Calculated properties

[r2SCAN] bismuth impurity at the CSL Σ9 (221)[1-10] symmetric tilt boundary in fcc aluminum, optimal segregation site, A = 0.96 nm² per solute atom: minimum Bi-Al distance from the solute = 2.80 Å, Bader partial charge of the Bi impurity atom = -0.82 e, site volume of the Bi solute from Voronoi tessellation = 20.6 Å3